Ge2Si5C5 (P3m1) / GFN1-xTB (tight binding) / DOS near EF (about ±0.4 eV): 0.098 states/eV per atom
Tl2CuNiF6 (P4/mmm) / LDA (remark: not the ground state) / DOS near EF (about ±0.4 eV): 0.528 states/eV per atom / spin polarisation near the Fermi level: -35.69 % / largest atomic spin magnetic moment: 1.548 μ_B
Y8SnSb3Te4 (R-3m), neutral Y vacancy (next to 3 Sb and 3 Te), 32-atom supercell / r²SCAN / DOS near EF (about ±0.4 eV): 0.239 states/eV per atom
lanthanum copper oxide La2Cu2O5 (Pbam), Lu incorporated on the La sublattice, 1-in-8 replacement / HSE / DOS near EF (about ±0.4 eV): 0.193 states/eV per atom